DFT (PBEsol) run on YAlSc2In2N6 (C2) (remark: doubtful: it includes the strain energy of another functional's geometry) finished: ΔE_f = -1.08 eV atom⁻¹
PBE+D3(BJ) run on 1T-TaSe2 finished: ΔE_f = -0.80 eV atom⁻¹